DFT results

| Compound | System | Theory | Remark | Vacuum level at the polarization's positive face minus that at its negative face [eV] |
|---|---|---|---|---|
| free-standing (011) slab of polar orthorhombic (Pca21) HfO$_2$ with 8 cation layers | polar axis [001], (1×2) surface cell of 74 Å² with 1 × (OH⁻ adsorbed on the P+ surface, H⁺ on the P− surface) | LDA on r²SCAN+rVV10 geometries | not checked against measurements; sensitive to the arrangement of H | -0.36 |
| free-standing (011) slab of polar orthorhombic (Pca21) ZrO$_2$ with 8 cation layers | c-axis polarization, NH-for-O substitution on both sides of the slab (3 per side, cell area 38 Å²) | PBEsol on r²SCAN+rVV10 geometries | not checked against measurements; sensitive to the arrangement of H | -0.39 |
| a free-standing (0001) film of 6 cation layers cut from wurtzite (P63mc) GaN | 2×2 cell, with 2 × (Cl⁻ added on the positive face and H⁺ added on the negative face) per 35 Å² cell | r²SCAN+rVV10 | not checked against measurements; unsure, as the film's gap is nearly or fully closed in r2SCAN+rVV10; sensitive to the arrangement of H | -1.21 |
| a free-standing (111) film of 4 cation layers cut from polar orthorhombic (Pca21) Hf0.5Zr0.5O2 | polar axis c, Hf and Zr in alternate planes, with 4 H2O taken up on each face and 1 × (H⁺ taken off on the positive face and H⁺ added on the negative face) per 45 Å² cell | PBEsol on r²SCAN+rVV10 geometries | not checked against measurements; some molecules are loosely bound and turn easily; sensitive to the arrangement of H | 0.93 |